unsupported (100) nanosheet comprising 16 cationic layers of t-Hf<sub>0.5</sub>Zr<sub>0.5</sub>O<sub>2</sub> (P42/nmc), indexed on a 3.6 × 3.6 × 5.2 Å cell, Hf and Zr in alternate planes, bare | r2SCAN+rVV10 (remark: not checked against measurements) | cation Bader charge averaged over cation layer 1 on both sides (layer 1 = outermost): 2.61 e | cation Bader charge averaged over cation layer 2 on both sides (layer 1 = outermost): 2.64 e | cation Bader charge averaged over cation layer 3 on both sides (layer 1 = outermost): 2.65 e | cation Bader charge averaged over cation layer 4 on both sides (layer 1 = outermost): 2.68 e | cation Bader charge averaged over cation layer 5 on both sides (layer 1 = outermost): 2.67 e | cation Bader charge averaged over cation layer 6 on both sides (layer 1 = outermost): 2.68 e
a free-standing (101) film of 5 cation layers cut from tetragonal (P42/nmc) ZrO2, indexed on a 3.6 × 3.6 × 5.2 Å cell, with 1 NH3 taken up on each face per 45 Å² cell | r2SCAN+rVV10 (remark: not checked against measurements) | cation Bader charge averaged over cation layer 1 on both sides (layer 1 = outermost): 2.65 e | cation Bader charge averaged over cation layer 2 on both sides (layer 1 = outermost): 2.69 e | cation Bader charge averaged over cation layer 3 on both sides (layer 1 = outermost): 2.69 e
a free-standing (001) film of 3 cation layers cut from α-PbO2-type (Pbcn) TiO2, indexed on a 4.5 × 5.5 × 4.9 Å cell, bare | r2SCAN+rVV10 (remark: not checked against measurements) | cation Bader charge averaged over cation layer 1 on both sides (layer 1 = outermost): 2.29 e | cation Bader charge averaged over cation layer 2 on both sides (layer 1 = outermost): 2.35 e
free-standing α-Al<sub>2</sub>O<sub>3</sub>(01-12) slab (corundum, R-3c) with 14 cation layers, indexed on a 4.8 × 4.8 × 13.0 Å cell, bare | r2SCAN+rVV10 (remark: not checked against measurements) | cation Bader charge averaged over cation layer 1 on both sides (layer 1 = outermost): 2.50 e | cation Bader charge averaged over cation layer 2 on both sides (layer 1 = outermost): 2.51 e | cation Bader charge averaged over cation layer 3 on both sides (layer 1 = outermost): 2.52 e | cation Bader charge averaged over cation layer 4 on both sides (layer 1 = outermost): 2.52 e | cation Bader charge averaged over cation layer 5 on both sides (layer 1 = outermost): 2.52 e | cation Bader charge averaged over cation layer 6 on both sides (layer 1 = outermost): 2.52 e